Calculated properties

According to MACE-MPA-0 (machine-learned potential), Al₂SnTe [I4̄2d] has an atomic volume of 30.7 Å3/atom.
At the PBEsol level, a neutral bismuth-on-lithium antisite in LiRuBi₂O₆ [P2₁/c] (supercell size: 40 atoms, reference: pure elements) (remark: not the ground state) shows a defect formation enthalpy ΔHf of 2.80 eV.
According to HSE06, a Zr₄InGeN₂(112̄0) slab [P6̄m2] (slab thickness = 8.1 Å) has an electronic DOS in a window of about ±0.2 eV centered on the Fermi energy of 0.390 states/eV per atom.
According to PBEsol, BaMn2Bi2 [I4/mmm] (remark: not the ground state) has an atomic volume of 27.2 Å3/atom.
According to r²SCAN, the (10-10) surface of W2Co3Ni3 [R32] (3.9 Å film) has a mean nearest-neighbour distance of 2.378 Å, a film thickness (nucleus to nucleus) of 2.813 Å and a minimum distance between any two atoms of 2.351 Å.
According to HSE06, the (100) surface of Hf4TaN4 [I4/m] (14.0 Å film) has a work function of 2.70 eV.
At the HISS level, Eu₂SO₆ [C2/c] shows a highest spin moment of any atom of 5.940 Bohr magnetons.
According to OFR2, a neutral germanium interstitial in BaGa₂Ge₂ [Cmcm] (supercell size: 30 atoms, reference: pure elements) (remark: doubtful: it includes the strain energy of another functional's geometry) has a defect formation enthalpy ΔHf of 1.71 eV.
According to MS-B86bl, the (110) surface of In2AsSb [I-42d] (11.2 Å film) (remark: doubtful: it includes the strain energy of another functional's geometry) has a specific surface energy of 0.39 J/m².
At the LDA level, a nickel-on-copper substitution in KCuS [Pnma] (substitution level 1/8) (remark: doubtful) shows a computed largest spacing between adjacent energy levels near the Fermi level of 1.353 eV.
According to BEEF-vdW, a neutral vacancy on the magnesium sublattice (5-fold site) in Mg₃MnN₃ [Cmcm] (supercell size: 28 atoms, reference: pure elements) (remark: doubtful: it includes the strain energy of another functional's geometry) has a defect formation enthalpy ΔHf of 2.68 eV.
At the LDA level, a neutral tellurium-on-indium antisite (6-fold site) in a sheet of BiIn₃Te₆ (periodic cell with 40 atoms) (remark: doubtful) shows a work function of 4.47 eV.
At the r²SCAN level, a Sn₅STe₄(112̄0) slab [R3̄m] (slab thickness = 4.4 Å) (remark: doubtful: it includes the strain energy of another functional's geometry) shows a specific surface energy of 0.15 J/m².
At the EAM (force field) level, the (11-20) surface of FeCo6Pd [P3m1] (3.8 Å film) shows a specific surface energy of 2.11 J/m².
According to LDA, Ti₄Nb₃WCu₄ [I4mm] (remark: doubtful: it includes the strain energy of another functional's geometry) has a ΔHf of -0.08 eV/atom.
At the PBEsol level, TaMn₂Co₃ [Cmmm] shows a ΔHf of -0.07 eV/atom.
According to HSE06, Ga₆AlSb₇ [Cm] has a computed largest spacing between adjacent energy levels near the Fermi level of 0.914 eV and a computed HOMO-LUMO gap of 0.914 eV.
According to r2SCAN+D3(BJ)-ATM, Mo substituting for V (site 1 of 2) in LiPVO4F [P-1] (16.7% Mo) (remark: doubtful: differences from other cells or methods may come from unequal k-meshes, smearings or other settings) has a highest spin moment of any atom of 1.921 Bohr magnetons.
At the PBEsol level, a sheet of W2Mo3S9Se (remark: doubtful) shows an electron affinity (EA) of 3.92 eV.
According to HSE06, a neutral vacancy on the carbon sublattice (next to 6 Nb) in Nb₂WAlC₂ [P6₃mc] (supercell size: 48 atoms, reference: pure elements) (remark: doubtful: it includes the strain energy of another functional's geometry) has a defect formation enthalpy ΔHf of 1.53 eV.
According to PBEsol, YBi₅Sc₂O₁₂ [P1] has a median optical transition energy of 5.767 eV and an excess enthalpy over a mechanical mixture of R3̄ Y₃ScO₆ and R3̄ Bi₃ScO₆ of 6.547 meV atom⁻¹.
At the PBEsol level, ZnB₂CrO₆ [R3̄] shows an electronic DOS in a window of about ±0.4 eV centered on the Fermi energy of 0.329 states/eV per atom, a spin polarization ratio near the Fermi energy of 99.99 % and a highest spin moment of any atom of 1.828 Bohr magnetons.
According to LDA+U, a wolframite-type NiWO₄(1 1 0) slab (slab thickness = 7.1 Å) (remark: not the ground state) has a highest spin moment of any atom of 1.686 Bohr magnetons.
According to r²SCAN, Ge₃Sn₅ [I4̄2m] has a ΔHf of 0.03 eV/atom.